Simulation summary

r²SCAN gives LiBe$_2$AlS$_4$ (space group P2$_1$/c) a largest eigenvalue of κ$_{lat}$ (r2SCAN, phonon BTE, T = 300 K) of 20.51 W/mK.